First-principles data

compound; case; functional; remark; result
4H-SiC(0001), with one OH on each top Si atom; ordered monolayer of the silanetriol C11H27NO3Si (O-H* + R-Si(OH)3 → O-Si(OH)2R* + H2O, R = 11-aminoundecyl), 4.88 molecules per nm², 2 per cell; rev-vdW-DF2; "on the hexagonally stacked one of this polytype's two terraces; the silanes aren't cross-linked"; "tail gauche bond count 0 per cell; average number of bonds between adsorbate and surface, N_b 1 per molecule; bond length ⟨r(Si_mol–O_surf)⟩ 1.65 angstrom"
bare rutile TiO2(110); ordered monolayer of the alcohol C4H10O (R-OH → RO* + H*, R = butyl, H* on a surface anion), 5.23 molecules per nm², 2 per cell; rev-vdW-DF2; "sensitive to the slab's thickness; not every molecule is bonded to the surface; protons moved, so the layer isn't quite the equation's product"; "tail gauche bond count 0 per cell; average number of bonds between adsorbate and surface, N_b 0.5 per molecule; adsorbate–substrate bond distance r(O–Ti) 1.86 angstrom"